First-principles data

AsCa2PPd2 (Cm) by r2SCAN => D_calc 5.350 g/cc, mean distance to the closest neighbouring atom 2.615 angstrom, mean separation ⟨d⟩ between arsenic and its 3 closest neighbors 2.457 angstrom, mean separation ⟨d⟩ between phosphorus and its 3 closest neighbors 2.344 angstrom
ScInAl4N6 (Cm) by PBEsol => D_calc 4.106 g/cc, mean distance to the closest neighbouring atom 1.923 angstrom, lattice parameter along the a axis 11.87 angstrom, lattice parameter b 3.232 angstrom, c-axis lattice parameter 7.667 angstrom, conventional-cell β 104.7 °
MgLa2IrRh2Ga4 (I212121) by r2SCAN => D_calc 8.289 g/cc, mean distance to the closest neighbouring atom 2.689 angstrom, lattice parameter along the a axis 5.922 angstrom, lattice parameter b 5.924 angstrom, c-axis lattice parameter 22.36 angstrom, mean separation ⟨d⟩ between iridium and its 5 closest neighbors 2.547 angstrom
AlFe2V (F222) by r2SCAN (remark: doubtful) => D_calc 6.258 g/cc, mean distance to the closest neighbouring atom 2.493 angstrom, mean separation ⟨d⟩ between aluminum and its 12 closest neighbors 2.620 angstrom, mean separation ⟨d⟩ between iron and its 12 closest neighbors 2.620 angstrom
Se8SnTi2Zr (P2) by r2SCAN+D3(BJ) => D_calc 5.390 g/cc, mean distance to the closest neighbouring atom 2.587 angstrom, lattice parameter along the a axis 6.105 angstrom, lattice parameter b 7.422 angstrom, c-axis lattice parameter 6.374 angstrom, conventional-cell β 90.33 °
AgAu3BaMg6 (Amm2) by r2SCAN => D_calc 6.790 g/cc, mean distance to the closest neighbouring atom 2.834 angstrom, lattice parameter along the a axis 4.416 angstrom, lattice parameter b 7.965 angstrom, c-axis lattice parameter 13.65 angstrom, mean separation ⟨d⟩ between silver and its 8 closest neighbors 2.909 angstrom
Fe5GaIr5Ni (P1) by PBEsol (remark: not the ground state) => D_calc 15.12 g/cc, mean distance to the closest neighbouring atom 2.534 angstrom, lattice parameter along the a axis 4.443 angstrom, lattice parameter b 5.317 angstrom, c-axis lattice parameter 6.897 angstrom, mean separation ⟨d⟩ between nickel and its 12 closest neighbors 2.586 angstrom
Au3Ca4Ir4Ru (P2/m) by r2SCAN => D_calc 11.90 g/cc, mean distance to the closest neighbouring atom 2.796 angstrom, lattice parameter along the a axis 5.508 angstrom, lattice parameter b 5.381 angstrom, c-axis lattice parameter 7.630 angstrom, conventional-cell β 91.16 °
GeNi2PdPtSi3 (Pm) by r2SCAN => D_calc 8.662 g/cc, mean distance to the closest neighbouring atom 2.336 angstrom, lattice parameter along the a axis 5.420 angstrom, lattice parameter b 3.449 angstrom, c-axis lattice parameter 5.905 angstrom, conventional-cell β 90.23 °
InGaAl6P4As4 (Imm2) by HSE06 => D_calc 3.593 g/cc, mean distance to the closest neighbouring atom 2.410 angstrom, lattice parameter along the a axis 7.953 angstrom, lattice parameter b 7.959 angstrom, c-axis lattice parameter 11.24 angstrom, mean separation ⟨d⟩ between indium and its 4 closest neighbors 2.538 angstrom
Hf3Pd3Bi2Sb (P-6) by r2SCAN => D_calc 12.57 g/cc, mean distance to the closest neighbouring atom 2.743 angstrom, lattice parameter along the a axis 7.123 angstrom, c-axis lattice parameter 4.193 angstrom, mean separation ⟨d⟩ between antimony and its 9 closest neighbors 2.818 angstrom, mean separation ⟨d⟩ between bismuth and its 9 closest neighbors 2.909 angstrom
Ag3PdSi4Zn2 (C2) by r2SCAN => D_calc 6.445 g/cc, mean distance to the closest neighbouring atom 2.464 angstrom, lattice parameter along the a axis 9.473 angstrom, lattice parameter b 7.042 angstrom, c-axis lattice parameter 5.552 angstrom, conventional-cell β 110.5 °
Cu2AlGaSe2Te2 (C2) by HSE06 => D_calc 5.252 g/cc, mean distance to the closest neighbouring atom 2.494 angstrom, lattice parameter along the a axis 8.337 angstrom, lattice parameter b 11.58 angstrom, c-axis lattice parameter 5.877 angstrom, conventional-cell β 134.8 °
Cd2Cu3Ga (P63/mmc) by r2SCAN => D_calc 9.055 g/cc, mean distance to the closest neighbouring atom 2.600 angstrom, lattice parameter along the a axis 5.119 angstrom, c-axis lattice parameter 7.840 angstrom, mean separation ⟨d⟩ between cadmium and its 16 closest neighbors 2.970 angstrom
HgMg2Se2Te2Zn (Amm2) by PBEsol => D_calc 5.222 g/cc, mean distance to the closest neighbouring atom 2.585 angstrom, lattice parameter along the a axis 4.328 angstrom, lattice parameter b 8.767 angstrom, c-axis lattice parameter 12.20 angstrom, mean separation ⟨d⟩ between zinc and its 4 closest neighbors 2.583 angstrom
MnNiCo6B4 (Amm2) by r2SCAN => D_calc 8.056 g/cc, mean distance to the closest neighbouring atom 2.086 angstrom, lattice parameter along the a axis 4.189 angstrom, lattice parameter b 7.118 angstrom, c-axis lattice parameter 7.057 angstrom, mean separation ⟨d⟩ between manganese and its 15 closest neighbors 2.486 angstrom